Formula & Space group & System & experiment & Method & Remark & Result \\
\hline
C22H24S2 & P-1 & at 1.5 GPa & - & rVV10 & doubtful & directionally averaged hole effective mass (harmonic mean) 2.127 m0 \\
monoclinic Ti2Sn3S5Se5 & #8 & - & - & r2SCAN+D3(BJ) & - & directionally averaged hole effective mass (harmonic mean) 0.957 m0 \\
C11H17NO3 & P1 & - & - & rVV10 & doubtful & directionally averaged hole effective mass (harmonic mean) 4.470 m0 \\
rhombohedral In2PbZrO6 & #146 & - & - & PBEsol & - & directionally averaged hole effective mass (harmonic mean) 2.378 m0; median of the energy distribution of optical transitions 6.213 eV \\
tetragonal YScRh2Te2 & #115 & - & - & PBEsol & - & directionally averaged hole effective mass (harmonic mean) 0.185 m0 \\
face-centered cubic argon & - & P = 6 GPa & - & r2SCAN+rVV10 & doubtful & directionally averaged hole effective mass (harmonic mean) 1.387 m0 \\
orthorhombic bismuth oxysulfide & #58 & under biaxial strain of +1% in the (100) plane & - & r2SCAN & doubtful & directionally averaged hole effective mass (harmonic mean) 0.881 m0 \\
rhombohedral B7As3Sb4 & #146 & under biaxial strain of -2.4% in the (0001) plane & - & mTASK & - & directionally averaged hole effective mass (harmonic mean) 0.192 m0 \\
B-tantalum pentoxide & #15 & [100] axis strained uniaxially by -3% & - & HSE06 & doubtful & directionally averaged hole effective mass (harmonic mean) 3.378 m0 \\
trigonal GaSiO3 & #162 & +2.25% [1-100]/[0001] shear strain & - & HLE17 & - & directionally averaged hole effective mass (harmonic mean) 0.662 m0 \\
Mg3P2O8 & Cmce & +2% biaxial strain in the (001) plane & - & r2SCAN & doubtful & directionally averaged hole effective mass (harmonic mean) 3.042 m0; strain energy 4.985 meV/atom \\
orthorhombic ordered MgSe0.5S0.5 & #26 & - & - & r2SCAN & - & directionally averaged hole effective mass (harmonic mean) 1.034 m0; median of the energy distribution of optical transitions 7.234 eV \\
RuO4 & C2/c & -2% biaxial strain in the (100) plane & - & vdW-DF & doubtful & directionally averaged hole effective mass (harmonic mean) 2.395 m0 \\
rhombohedral Rb3VSeTe3 & #160 & - & - & TASK & - & directionally averaged hole effective mass (harmonic mean) 0.973 m0 \\
36H-silicon carbide & - & +6.75% [0001]/[11-20] shear strain & unstrained SiC (6H, P63mc): hole mass 1 m_e & r2SCAN & doubtful: the result may have an error that comes from the set-up or the analysis & directionally averaged hole effective mass (harmonic mean) 1.030 m0 \\
tetragonal CuInSnTe4 & #82 & - & - & r2SCAN & - & directionally averaged hole effective mass (harmonic mean) 0.190 m0 \\
monoclinic B6As5Sb & #6 & under biaxial strain of -3% in the (100) plane & - & GLLB-SC & - & directionally averaged hole effective mass (harmonic mean) 0.238 m0 \\
3R-copper indium oxide & - & - & - & r2SCAN+D3(BJ)+SOC & doubtful & directionally averaged hole effective mass (harmonic mean) 3.366 m0 \\
trigonal Zn3Ga3Si2TaO14 & #150 & - & - & PBEsol & doubtful & directionally averaged hole effective mass (harmonic mean) 6.851 m0 \\
orthorhombic Cd3GeS3Te & #38 & under biaxial strain of -4.5% in the (001) plane & - & r2SCAN & - & directionally averaged hole effective mass (harmonic mean) 0.526 m0; strain energy 17.16 meV/atom; mean biaxial stress (tension positive) -2.333 GPa \\
cubic zinc telluride & - & +2.25% [110]/[001] shear strain & unstrained ZnTe (zincblende, F-43m): hole mass 0.6 m_e & GLLB-SC & - & directionally averaged hole effective mass (harmonic mean) 0.206 m0 \\
monoclinic C2H6O6 & #14 & - & - & LDA & doubtful & directionally averaged hole effective mass (harmonic mean) 1.686 m0 \\
As2S2Se & R3m & -0.5% biaxial strain in the (0001) plane & - & rev-vdW-DF2 & - & directionally averaged hole effective mass (harmonic mean) 0.590 m0; strain energy 0.467 meV/atom; mean biaxial stress (tension positive) -0.677 GPa \\
C5H4P2O3Se2 & P-1 & - & - & TASK & doubtful & directionally averaged hole effective mass (harmonic mean) 2.697 m0 \\
trigonal FrRbNaSb & #164 & - & - & LAK & doubtful & directionally averaged hole effective mass (harmonic mean) 3.066 m0 \\
triclinic InPS3Se & #1 & - & - & mTASK & - & directionally averaged hole effective mass (harmonic mean) 0.927 m0 \\
monoclinic PSeCl & #11 & - & - & r2SCAN+D3(BJ) & doubtful: it relaxed to a cell whose proportions differ from the given one's by over 8% & directionally averaged hole effective mass (harmonic mean) 1.150 m0; median of the energy distribution of optical transitions 4.263 eV \\
monoclinic Mg3Ga2P4 & #15 & P = 6 GPa & - & GLLB-SC & - & directionally averaged hole effective mass (harmonic mean) 0.462 m0 \\
rhombohedral NaAlSSe & #160 & - & - & PBEsol+SOC & doubtful & directionally averaged hole effective mass (harmonic mean) 0.445 m0 \\
γ-tellurium dioxide & - & +4.5% [010]/[100] shear strain & - & GLLB-SC & - & directionally averaged hole effective mass (harmonic mean) 3.720 m0 \\
rhombohedral CsHgN3O6 & #146 & - & - & PBEsol & doubtful & directionally averaged hole effective mass (harmonic mean) 1.288 m0 \\
monoclinic Tl4HClBr2 & #10 & - & - & r2SCAN-L & doubtful & directionally averaged hole effective mass (harmonic mean) 0.612 m0 \\